DFT results

Crystal, System, Theory, "Shortest Fe–O bond length, q = +2 [Å]"
rutile SnO2, Fe interstitial, r²SCAN, 1.91